Within DFT (PBEsol), Sc4InGaN6 (space group P2/m) (remark: doubtful) is found to have an effective mass of electrons of 0.43 mₑ.
SnTi₂Te₆ (space group P-31m, No. 162) was studied in HSE06+D3(BJ), where its lowest optical phonon frequency at Γ (imaginary shown as negative) equals 37.39 1/cm.
Within r2SCAN+D3(BJ), BaIrO₂ (space group Cmcm, No. 63) is found to have a near-Fermi-level density of states (DOS, window half-width ≈ 0.2 eV) of 0.403 states/eV per atom.
Within vdW-DF2, WRu₂Cu (space group Fm-3m, No. 225) is found to have a near-Fermi-level density of states (DOS, window half-width ≈ 0.2 eV) of 1.046 states/eV per atom and a Fermi-surface average of vF of 3.260 10⁵ m/s.
Within OFR2, Ni₃AuIn₈ (space group Pm-3m, No. 221) is found to have a formation energy per atom of -0.22 eV per atom.
Within r2SCAN meta-GGA, Na₄Cd₂S₂TeSe (space group Cm, No. 8) is found to have a formation energy per atom of -1.05 eV per atom.
TiSiO4 (space group Cmmm) (at 5 GPa) was studied in revTPSS, where its V/N equals 9.1 Å3/atom.
Zr3Cu2AuAl3 (space group P-62m) was studied in SCAN, where its near-Fermi-level density of states (DOS, window half-width ≈ 0.2 eV) equals 0.333 states/eV per atom.
Al₅N₄Sb (space group R3m, No. 160) was studied in DFT (PBEsol), where its V/N equals 13.3 Å3/atom.
Within MACE-MPA-0 (machine-learned potential), LiSc₂NbO₆ (space group R3, No. 146) (+1.5% (0001) biaxial strain) (remark: without LO-TO splitting) is found to have a maximum zone-center phonon frequency (no LO-TO splitting) of 693 1/cm.
ScIn2N3 (space group P-3m1) (-1.5% biaxial strain in the (0001) plane) was studied in HSE06 hybrid DFT, where its theoretical band gap Eg equals 2.29 eV.
In3Al4P7 (space group R3m) was studied in GFN1-xTB (tight binding), where its V/N equals 23.5 Å3/atom.